Calculated properties

Crystal; Symmetry; System; expt.; Functional; Remark; Result
monoclinic HfW2ZrO8; P2/m; -; -; PBEsol; -; lowest optical phonon at the zone centre (negative if imaginary) 55.50 cm⁻¹
monoclinic GaInO3; C2/m; -; -; MACE-MPA-0+D3(BJ) (machine-learned potential); -; formation energy -1.86 eV/atom
monoclinic Li4Nb3V5O16; Cm; -; -; PBE+U; -; volume 11.1 Å³/atom
monoclinic Ga2Al2N3As; Pm; -; -; r²SCAN; -; density of states within about 0.2 eV of the Fermi level 0.035 states/eV per atom
trigonal GeTaCSn; P3m1; -; -; r²SCAN; -; density of states within about 0.2 eV of the Fermi level 0.604 states/eV per atom
tetragonal HfZrZn6; I4mm; lattice parameters set to HfZrAl6 values; -; RPBE; -; density of states within about 0.2 eV of the Fermi level 0.715 states/eV per atom
rhombohedral HgPbO3; R32; (0001)-plane biaxial strain: +1%; -; PBEsol; -; "energy relative to the unstrained cell 1.892 meV/atom; mean in-plane stress, positive in tension 2.049 GPa"
monoclinic Hg4SSe3; Cm; -; -; PBEsol; doubtful; volume 28.2 Å³/atom
21R-zinc monosulfide; -; initial structure: R3m, variant 1; ZnS (sphalerite, F-43m): band gap = 3.8 eV (p-type); WC; -; computed band gap 2.02 eV
trigonal InAl5N5Sb; P3m1; -; -; r2SCAN+rVV10; doubtful: it includes the strain energy of another functional's geometry; formation energy -1.07 eV/atom
cubic potassium metaniobate (KNbO3); Pm-3m; under uniaxial strain of -2.4% in the [111] direction; "unstrained KNbO3 (cubic perovskite, Pm-3m): density = 4.634 g/cm³ (calculated from crystal structure); unstrained KNbO3 (cubic, Pm-3m): a = 4.023 Å"; PBE; -; "lattice constant a 4.005 Å; density 4.656 g/cm³; mean distance to the nearest neighbour 2.163 Å; shortest distance from O to its first shell of neighbours 2.002 Å; longest distance from O to its first shell of neighbours 2.002 Å; mean transverse strain 0.669 %"
cubic Pd2AuIn; Fm-3m; -; -; vdW-DF-cx; -; volume 16.7 Å³/atom